First-principles data

Task: estimate the r2SCAN result for La9Zn (P4/mmm).
Answer: absolute value of the spin polarization at E_F 0.0 %

Q: What does r2SCAN give for KTcO3 (Pm-3m, cubic)?
A: The absolute value of the spin polarization at E_F is 0.0 %.